## Al3Ni2 (P-3m1), migration of the sulfur interstitial, at rest S takes a site of Ni and pushes that atom out, at the highest saddle for diffusion in three dimensions, S next to 5 Al, host Ni displaced off the lattice sites
r2SCAN results
partial charge on sulfur from Bader analysis: -1.89 e
QTAIM atomic basin volume of S: 23.0 Å3

## F on O's site in amorphous Ga-Zn oxide (Ga:Zn = 2:1), at an O site originally bonded to Ga at 1.85 Å, Ga at 2.03 Å, Zn at 2.12 Å, Zn at 2.15 Å
r2SCAN results
remark: a learned potential made the glass; not checked against measurements; one site in one model
Fermi level, counted upwards from the conduction band minimum, at which the ion takes two electrons and parts into a neutral O vacancy and a distant ion (charge +1): 0.59 eV